Compound  Space group  Method  Debye temperature derived from elastic moduli [K]
HfTiO4  I41md  PBEsol  564.0
Ag3KS3SeZr  R3m, No. 160  r²SCAN  176.3
Ru6V5Zn  Cmmm, No. 65  PBEsol  467.5
CoCuInSb  Pmn2_1, No. 31  r²SCAN  301.8
C2MoN2Zr3  Cm, No. 8  PBEsol  671.6
MnMoV2  Pmma, No. 51  PBEsol  506.7
CGe4Sn5  I-4, No. 82  PET-MAD-S 1.6 (machine-learned potential)  263.9
CsGaP  Immm, No. 71  PBEsol  191.2